First-principles data

When Na_Mg–Ga_Mg in rocksalt MgO is calculated with r²SCAN, the metastable E(0/-1) - E_VBM is 5.46 eV and the metastable E(-1/-2) - E_VBM is 5.11 eV.
We ran r²SCAN+U on the (111) surface of double perovskite Ba2MnMoO6 (Fm-3m) (ending in half a plane of Mn over BaO3) and found that its specific surface energy is 1.02 J m-2.
We ran r²SCAN on a chemically disordered alloy of CaAlGa₃O₇ (C2/c) and found that its ⟨dNN(Al–O)⟩ is 1.77 Å and its ⟨dNN(Ga–O)⟩ is 1.84 Å.
We ran r²SCAN on the (110) surface of BaCuO2 (Cmcm) (ending in Ba over O) and found that its specific surface energy is 0.71 J m-2.
We ran r²SCAN+U on the (001) low-temperature 4H-SrMnO₃ surface (outermost layer half a plane of SrO, subsurface O and Mn, from the bulk band edges) and found that its ionization potential is 6.08 eV.
When F on Se's site in Tb3CuSiSe7 (P63) (site 6c at 0.1 0.58 0.74, in the growth that favours it most) is calculated with r²SCAN with HSE06 band edges, the formation energy with the Fermi level at midgap is 1.41 eV.
We ran HSE on W_Hf–Ba_Hf in baddeleyite-type HfO₂ (remark: the host may rearrange around Ba_Hf–W_Hf(+3); another spin is within 0.1 eV) and found that its net spin moment at charge +3 is 3 μ_B.
We ran HSE on the (101) SrAgSF surface (P4/nmm) (outermost layer Sr, subsurface AgF, from the bulk band edges) and found that its CBM depth below vacuum is 1.55 eV.